First-principles data

compound & symmetry & case & functional & remark & energy of substitution [eV] \\
\hline
rock-salt ZrC & Fm-3m & Rh substituting for Zr, 1 in 16 & DFT (r2SCAN) & - & 4.66 \\
Ba2LaNbO6 & C2/m & zinc incorporated on the niobium sublattice (Zn_Nb), site fraction 1/4 & r2SCAN+rVV10 & doubtful: it includes the strain energy of another functional's geometry & 10.96 \\
MgCd2Zn2O5 & Cm & gallium incorporated on the zinc sublattice (Ga_Zn) (site 2 of 2), site fraction 1/6 & hybrid DFT (HSE06) & - & -0.66 \\
CrPt5P & P4/mmm & antimony incorporated on the chromium sublattice (Sb_Cr), site fraction 1/4 & OFR2 & doubtful: it includes the strain energy of another functional's geometry & 0.56 \\
ZrMnGa5 & P4/mmm & tantalum incorporated on the zirconium sublattice (Ta_Zr), site fraction 1/4 & DFT (r2SCAN) & doubtful & 2.01 \\
MgCd5SeTe5 & Pm & arsenic incorporated on the tellurium sublattice (As_Te) (site 1 of 5), site fraction 1/10 & hybrid DFT (HSE06) & doubtful: the run may have ended in a false, metastable or unconverged electronic or spin state & 1.90 \\
BeZn7Te8 & Amm2 & mercury incorporated on the zinc sublattice (Hg_Zn) (site 1 of 4), site fraction 1/14 & hybrid DFT (HSE06) & doubtful: it includes the strain energy of another functional's geometry & 0.79 \\
Ti7VSi8 & Pmmm & Mn substituting for Ti (site 5 of 5), 1 in 14 & DFT (r2SCAN) & - & 0.76 \\
Ni6In2C & P4/mmm & Ge substituting for C, 1 in 4 & PET-OMat-S (machine-learned potential) & - & 0.62 \\
Hf2Zn3Ga & Fmmm & aluminum incorporated on the zinc sublattice (Al_Zn) (site 2 of 2), site fraction 1/18 & DFT (PBEsol) & - & -0.27 \\
orthorhombic MgGeN2 & Pna21 & Mn substituting for Ge, 1 in 8 & DFT (r2SCAN) & - & 1.08 \\
ScInS3 & Cc & antimony incorporated on the sulfur sublattice (Sb_S) (next to 2 In and 1 Sc), site fraction 1/18 & DFT (LDA) & doubtful: it includes the strain energy of another functional's geometry & 2.42 \\
In4GaAlN6 & R3 & C substituting for N (next to 4 In), 1 in 12 & DFT (r2SCAN) & - & 3.53 \\
Cd5HgS2Te4 & P3m1 & arsenic incorporated on the tellurium sublattice (As_Te) (site 4 of 4), site fraction 1/12 & hybrid DFT (HSE06) & doubtful: it includes the strain energy of another functional's geometry & 1.47 \\
MgLa2GeO6 & R-3 & Sn substituting for Mg, 1 in 4 & DFT (r2SCAN) & - & 6.94 \\
Sn4SiGe5 & Cm & antimony incorporated on the tin sublattice (Sb_Sn) (site 2 of 4), site fraction 1/12 & SevenNet-l3i5 (machine-learned potential) & - & 0.31 \\
Ca5ZnO6 & C2/m & Bi substituting for Zn, 1 in 4 & r2SCAN+D3(BJ) & - & 3.38 \\
SrRu2O6 & P-31m & selenium incorporated on the oxygen sublattice (Se_O), site fraction 1/18 & DFT (LDA) & doubtful: it includes the strain energy of another functional's geometry & 2.82 \\
InNbO4 & P2/c & rhenium incorporated on the niobium sublattice (Re_Nb), site fraction 1/4 & DFT (r2SCAN) & - & 5.13 \\
MnCu6Ga & Amm2 & cobalt incorporated on the copper sublattice (Co_Cu) (site 2 of 4), site fraction 1/24 & DFT (r2SCAN) & - & 0.34 \\
P4N6O & Pnnm & antimony incorporated on the phosphorus sublattice (Sb_P) (next to 4 N), site fraction 1/16 & DFT (r2SCAN) & doubtful & 4.43 \\
MoRu2Ni2 & I4mm & lead incorporated on the molybdenum sublattice (Pb_Mo), site fraction 1/5 & r2SCAN+rVV10 & - & 1.74 \\
NbIr & P4/mmm & nickel incorporated on the iridium sublattice (Ni_Ir), site fraction 1/16 & SevenNet-l3i5 (machine-learned potential) & - & 0.54 \\
orthorhombic WP2 & - & germanium incorporated on the tungsten sublattice (Ge_W), site fraction 1/12 & TM & doubtful: it includes the strain energy of another functional's geometry & 3.61 \\
L12 TiAl3 & Pm-3m & Si substituting for Al, 1 in 48 & TM & doubtful: it includes the strain energy of another functional's geometry & 0.14 \\
HfZr2SnSe8 & P-3m1 & gallium incorporated on the tin sublattice (Ga_Sn), site fraction 1/4 & r2SCAN+D3(BJ) & - & 0.70 \\
Mg4Pt3 & R-3m & Ni substituting for Pt (14-fold site), 1 in 12 & MS0 & doubtful: it includes the strain energy of another functional's geometry & 1.41 \\
rhombohedral graphite (C) & - & substitutional lithium impurity (Li_C), site fraction 1/50 & r2SCAN+rVV10 & - & 6.63 \\
Ag3Cu2 & I4/mmm & gold incorporated on the copper sublattice (Au_Cu), site fraction 1/10 & SOGGA & doubtful: it includes the strain energy of another functional's geometry & -0.25 \\
TiCoNi2 & P4/mmm & iridium incorporated on the cobalt sublattice (Ir_Co), site fraction 1/8 & DFT (r2SCAN) & - & -0.91 \\
TiO & P-62m & indium incorporated on the titanium sublattice (In_Ti) (6-fold site), site fraction 1/18 & DFT (PBEsol) & - & 5.39 \\
SnGe2Si4 & C2 & boron incorporated on the silicon sublattice (B_Si) (site 2 of 8), site fraction 1/16 & DFT (PBEsol) & - & 0.89 \\